First-principles data

| compound | symmetry | case | functional | remark | result |
|---|---|---|---|---|---|
| O on N's site in a stack of monoclinic HfO2(010) between TiN(001) electrodes with 7.5 more O per nm² | - | in the electrode's outer plane at interface 1, at a site bonded to 5 Ti, 9.4×10¹³ per cm² | PBEsol | one site in one model | charge state of the O atom by Bader charge partitioning -1.25 e |
| an extra Ge atom in fluorosilicate glass (SiOF) with 7% F | - | mean over cells' lowest sites | DD-PBE0 on r²SCAN geometries | not checked against measurements; the glass is a bond-switching model | (+2/+1) CTL above the VBM 4.77 eV; (+1/0) CTL above the VBM 6.30 eV |
| gas-phase dissociative ionization e⁻ + Ru(CO)(CNMe) → Ru(CO) + CNMe⁺ + 2 e⁻ | - | CNMe: methyl isocyanide | r²SCAN-D4//ωB97X-D3(BJ) | not checked against measurements; a ground state's spin is unsure | thermodynamic threshold (T = 0 K) 13.13 eV |
| gas-phase reaction SiH3(nPr) → SiH3 + nPr | - | - | a collision-limit estimate on ωB97M-V//PBE0-D3(BJ) | not checked against measurements | log10(k∞,max/s⁻¹) at 200 °C -20.5; log10(k∞,max/s⁻¹) at 300 °C -13.6; log10(k∞,max/s⁻¹) at 400 °C -8.8 |
| single W adatom on W(110) under 1.5% biaxial tensile strain | - | - | r²SCAN+rVV10 | not checked against measurements | hopping diffusion barrier E_hop along the lowest-barrier direction 0.988 eV |
| Si-terminated tetragonal WSi₂(112) surface with one Si atom at 0.5 Å depth replaced by Sb | - | - | rev-vdW-DF2 | this method missed its lab check on pure metals | energy change on replacing one silicon atom with antimony drawn from gaseous SbH₃ less 3/2 H₂, the removed atom going to solid silicon -1.50 eV; solute segregation energy (zero at the corresponding site 4.4 Å deep, negative where this site is more stable) -2.03 eV |
| MgIn₃ | Pm-3m | (001) top surface, current in that plane and perpendicular to [100], single crystal with fully diffuse surfaces | r²SCAN + a Boltzmann size-effect model | not checked against measurements; its bulk resistivity comes from a calculation that missed its lab check | 295 K resistivity of a 5 nm-thick film 16.4 μΩ·cm; 295 K resistivity of a 10 nm-thick film 12.4 μΩ·cm; 295 K resistivity of a 20 nm-thick film 10.2 μΩ·cm |
| HZO | Pc | Zn replacing Hf, an ordered alloy, in its lowest form at each charge | DD-r²SCAN | a doubtful state; not checked against measurements | lowest eigenvalue of the elastic dipole tensor in charge state 0 (positive for lattice expansion) -1.0 eV; P2 (q = 0), elastic dipole tensor eigenvalue with P1 ≤ P2 ≤ P3 (positive for expansion) 6.3 eV; maximum eigenvalue of the elastic dipole tensor Pij for q = 0 (positive = expansive) 11.8 eV |